* Ba<sub>3</sub>HfTiMnO<sub>9</sub> (P3m1): LDA+U theoretical VBM–CBM gap 1.69 eV
* ScAgZn2 (F-43m), (110) surface, 9.0 Å film: r2SCAN+SOC (remark: doubtful: it includes the strain energy of another functional's geometry) γ<sub>surf</sub> 1.24 J/m2
* SrMg<sub>5</sub>In<sub>2</sub>(010) (Immm), 4.3 Å film: HSE06 theoretical VBM–CBM gap 0.00 eV
* CsInBr<sub>3</sub> (R-3), cadmium on the indium site (CdIn) (site 1 of 2), 1 in 6: HSE06 theoretical largest gap near E<sub>F</sub> 0.446 eV, theoretical highest occupied to lowest unoccupied eigenvalue gap 0.000 eV
* ScNb<sub>2</sub>B<sub>6</sub> (P6/mmm): r2SCAN+D3(BJ) formation energy -0.94 eV per atom
* Au<sub>9</sub>Sn(100) (C2/m), 14.0 Å film: PBEsol average nearest-neighbor distance ⟨d<sub>NN</sub>⟩ 2.781 Å, distance between the top and bottom atomic planes of the slab 12.82 Å, minimum atomic pair distance r<sub>min</sub> 2.712 Å
* In2PSb, (110) film, about 9 Å thick: TM ionization energy 4.92 eV
* ZnSiSb2 (I-42d): r2SCAN lattice parameter a 6.064 Å, c-axis lattice parameter 11.95 Å, mass density 5.095 g cm⁻³, average nearest-neighbor distance ⟨d<sub>NN</sub>⟩ 2.605 Å, minimum atomic pair distance r<sub>min</sub> 2.597 Å
* Cu5GaAl2 (I4/mmm), (100) surface, 6.3 Å film: PET-OMAD-S (machine-learned potential) γ<sub>surf</sub> 1.05 J/m2
* LaZnSi(110) (I4<sub>1</sub>md), 7.5 Å film: PET-MAD-S 1.6 (machine-learned potential) γ<sub>surf</sub> 1.15 J/m2
* Ca3Mg2In3 (Immm): PBEsol DOS within ~0.2 eV of E<sub>F</sub> 0.433 states/eV per atom, Voigt–Reuss–Hill shear modulus 25.86 GPa, VRH-averaged elastic modulus E 62.75 GPa, Hill-averaged Poisson ratio 0.213, isotropic aggregate V<sub>P</sub> 4.135 km s⁻¹, speed of sound (shear waves, polycrystal) 2.496 km s⁻¹
* Zr<sub>2</sub>TaRh(110) (P4/mmm), 4.6 Å film: HSE06 (remark: doubtful: it includes the strain energy of another functional's geometry) γ<sub>surf</sub> 1.76 J/m2
* Ta<sub>4</sub>SiSe<sub>8</sub> (F-43m): PBEsol formation energy -0.68 eV per atom
* TaSnSSe3, Bi substituting for Se (next to 1 Sn and 2 Ta) in a sheet, 4.17% Bi: HSE06 (remark: doubtful) E<sub>vac</sub> − E<sub>F</sub> 5.26 eV
* KCO<sub>2</sub>H(100) (Cmcm), 11.7 Å film: HISS (remark: doubtful: it includes the strain energy of another functional's geometry) γ<sub>surf</sub> 0.27 J/m2
* Cd<sub>5</sub>HgSSe<sub>5</sub> (R3), neutral hydrogen in an interstitial position (H<sub>i</sub>), 24-atom cell: SCAN+rVV10 (remark: doubtful: the moment doesn't fit the electron count, so bands are partly filled on this k-mesh) net spin magnetic moment per cell 0.778 μ_B, largest on-site spin moment 0.182 μ_B
* CaInAlF6 (P312), Cu substituting for Ca, 1 in 6: r2SCAN net spin magnetic moment per cell 1 μ_B, largest on-site spin moment 0.779 μ_B
* AuAg<sub>4</sub>In (Cmmm): HSE06 theoretical VBM–CBM gap 0.00 eV
* Cd<sub>2</sub>Zn<sub>3</sub>Se<sub>5</sub>(11-20) (R3m), 4.1 Å film: SOGGA ionization energy 5.77 eV
* EuCuSb (P63/mmc): PBEsol largest on-site spin moment 6.840 μ_B
* PdTe2O5 (C2/c), Nb substituting for Te, 1 in 8: r2SCAN substitution energy E<sub>sub</sub> -4.50 eV
* LaRhPdGa<sub>2</sub> (P4/nmm), neutral rhodium vacancy (VRh), 30-atom cell, from the pure elements: r2SCAN+D3(BJ) defect formation enthalpy ΔH<sub>f</sub> 1.86 eV
* CsAuZnTe<sub>2</sub> (Cmme): r2SCAN+D4 formation energy -0.68 eV per atom
* LiZrSe<sub>2</sub>(11-20) (P-3m1), 11.0 Å film: HSE06 E<sub>vac</sub> − E<sub>F</sub> 4.36 eV
* Pd<sub>4</sub>Au<sub>4</sub>Bi(100) (I4/mmm), 8.7 Å film: HSE06 (remark: doubtful: it includes the strain energy of another functional's geometry) γ<sub>surf</sub> 1.16 J/m2
* Ti2NbRuAl4 (Pmmm): BLYP DOS within ~0.4 eV of E<sub>F</sub> 0.657 states/eV per atom
* YBiO4 (P2/c): r2SCAN electron effective mass m* 0.39 mₑ
* Sn<sub>3</sub>GeSSe<sub>7</sub> (P3m1), bismuth on the selenium site (BiSe) (site 6 of 7), 1 in 21: rVV10 (remark: doubtful) substitution energy E<sub>sub</sub> 0.60 eV
* Ti2Mo3 (R-3m), V substituting for Mo (8-fold site), 1 in 21: r2SCAN DOS within ~0.4 eV of E<sub>F</sub> 0.958 states/eV per atom, degree of spin polarisation around E<sub>F</sub> -1.97 %, largest on-site spin moment 1.657 μ_B
* CaAl<sub>2</sub>Se<sub>4</sub>(100) (I422), 14.9 Å film: HISS (remark: doubtful: it includes the strain energy of another functional's geometry) γ<sub>surf</sub> 0.16 J/m2
* Na<sub>4</sub>InBr<sub>5</sub>(001) (I4/m), 12.2 Å film: HSE06 EA 1.49 eV
* Sn<sub>7</sub>Ge<sub>9</sub> (P1): r2SCAN lattice parameter a 4.289 Å, lattice parameter b 7.433 Å, c-axis lattice parameter 14.73 Å